Crystal	Symmetry	System	Functional	Result	experiment
Pb3Sn2GeTe6	P3m1	no spin	r2SCAN+rVV10	V/N 32 Å3/atom	-
ScFeSi	Pnma	-	DFT-r2SCAN	B_0 111 GPa	-
AgZn2InTe4	I-4	light: sun, lifetime: 1, gap: HSE06, bands: semilocal	AMSET (on r2SCAN's bands)	μ_n in the cell 1022.5 cm² V⁻¹ s⁻¹; μ_h in the photovoltaic cell 91.6 cm² V⁻¹ s⁻¹	-
SrScZrN3	Imm2	-	DFT-r2SCAN	calculated energy band gap 1.6 eV	-
Ga2MoO6	P63/mmc	-	DFT-r2SCAN	V/N 13 Å3/atom	-
Ca6ScBi3N2	I4/mmm	spin-restricted	r2SCAN+rVV10	shear modulus of elasticity 37.3 GPa; tensile modulus 91.1 GPa	-
NiSi2(311) slab	Fm-3m	spin-restricted	DFT-r2SCAN	surface energy per unit area 1.4 J m⁻²	-
epsilon-TiO	-	-	r2SCAN+U	site magnetic moment (max.) 0.56 Bohr magnetons; saturation magnetization 0.00 T; unsigned degree of spin polarisation at E_F 0.00 %; energy gain of the FM state over the most stable alternative spin configuration -22.9 meV per magnetic atom	-
Cu2SnTaTe5	P2	-	PET-MAD, harmonic, on a structure that the potential relaxed and DFT didn't	lowest Γ-point optical phonon frequency from a machine-learned potential (negative if imaginary) 1 cm^-1; MLIP highest zone-center phonon frequency without the non-analytical correction 220 cm^-1; minimum phonon frequency over cell-doubling q-points with a machine-learned interatomic potential (negative values denote imaginary frequencies) 0 cm^-1; MLIP minimum phonon frequency ω_min (negative if imaginary, otherwise 0) 0 cm^-1; phonon ω_max (MLIP) 222 cm^-1; ⟨ω_ph⟩ (ML potential) 110 cm^-1	-
CsCN	R3m	-	the RPA on formation and cohesion (on r2SCAN's orbitals)	formation energy E_f at the RPA level -0.46 eV per atom	CsCN (Pm-3m): formation enthalpy = -121 kJ/mol (298.15 K)
NbGe5	Cmcm	-	DFT-r2SCAN	D_calc 6.38 g/cm³; energy relative to the most stable decomposition products 213 meV/atom; atomisation energy per atom 4.26 eV per atom; DOS at the Fermi level 0.40 per eV per atom	-
HfSi2N4	R-3m	-	DFT-r2SCAN	V/N 11 Å3/atom	-
Ta2VN5	P21/m	-	DFT-r2SCAN	D_calc 8.26 g/cm³; energy relative to the most stable decomposition products 106 meV/atom; atomisation energy per atom 6.65 eV per atom	-
NaCaHf2Ta4O12	Pmmm	-	r2SCANh	V/N 12 Å3/atom	-
Cs5BiH2	Cmmm	-	r2SCAN+rVV10	calculated energy band gap 0.7 eV	-
GaTi2TaO8	P21/m	-	r2SCANh	E_f -3.0 eV per atom	-
Sr6(O2)7	C2/m	-	r2SCAN+rVV10	E_f -1.9 eV per atom	-
NiCu3Au4	P4/mmm	-	DFT-r2SCAN	D_calc 14.98 g/cm³; energy relative to the most stable decomposition products 34 meV/atom; atomisation energy per atom 3.76 eV per atom; DOS at the Fermi level 0.35 per eV per atom	-
Ba2Sr3O5	R-3m	-	DFT-r2SCAN	V/N 19 Å3/atom	-
SiO2	P6222	-	DFT-HSE06	calculated energy band gap 7.5 eV	SiO2 (quartz, P3121): band gap = 9.0 eV (approximate)
YMnC	Pnma	double counting: fixed, bands: pbesol, kelvin: 600	PBEsol+DMFT at 600 K with a fixed double counting, paramagnetic	energy gap from paramagnetic DMFT 0.0 eV; DMFT quasiparticle mass enhancement m*/m_b 1.60; Sommerfeld constant per formula unit calculated within DMFT 7.9 mJ/(mol K²); largest long-lived local moment along one axis in paramagnetic DMFT 0.56 Bohr magnetons; maximum root-mean-square z component of the instantaneous local moment in DMFT 1.96 Bohr magnetons	-
Zr3Os3Si2B(11-21) slab	P-62m	-	DFT-r2SCAN	surface energy per unit area 2.2 J m⁻²	-
ScFe4Si2	Pnnm	-	DFT-r2SCAN	D_calc 5.84 g/cm³; energy relative to the most stable decomposition products 20 meV/atom; atomisation energy per atom 4.96 eV per atom; DOS at the Fermi level 0.49 per eV per atom	-
BiHg3Se4I	P63mc	-	DFT-r2SCAN	net spin moment 0.0 μ_B/atom	-